InP (space group F-43m) doped with 7.3×10²⁰ cm⁻³ Si occupying 3.7% of the In sublattice (non-SOC calculation, ordered array of charge-neutral dopants, undoped r2SCAN+rVV10 cell parameters) was studied in DFT-r2SCAN (remark: not checked against measurements; the sampled k-points may miss some valleys), where its height of the Fermi level above the conduction band bottom in the undoped crystal with the same free-electron density and a uniform neutralising background equals 0.945 eV.
Within TASK on r2SCAN geometries, InGaZnO4 (R3m) with Sn on 11.1% of the Ga sites (1.4×10²¹ cm⁻³) (crystal with Ga and Zn in separate layers, periodic array of neutral dopants, at the undoped r2SCAN lattice, no spin-orbit coupling) (remark: not checked against measurements) is found to have a height of the Fermi level above the conduction band bottom in the undoped crystal with the same free-electron density and a uniform neutralising background of 1.262 eV.
InAs (space group F-43m) doped with 5.6×10²⁰ cm⁻³ S occupying 3.12% of the As sublattice (non-SOC calculation, ordered array of charge-neutral dopants, undoped r2SCAN+rVV10 cell parameters) was studied in LAK on r2SCAN geometries (remark: not checked against measurements), where its rigid-band Fermi level above the CBM of the pristine host at the same electron density equals 1.183 eV and its D(E_F) for rigid bands of the pure host at matched electron density equals 3.2e+21 per eV per cm³.
GaN (P63mc) with Sn on 6.25% of the Ga sites (2.7×10²¹ cm⁻³) (periodic array of neutral dopants, at the undoped r2SCAN lattice, no spin-orbit coupling) was studied in HSE06 on r2SCAN geometries (remark: not checked against measurements), where its height of the Fermi level above the conduction band bottom in the undoped crystal with the same free-electron density and a uniform neutralising background equals 1.992 eV.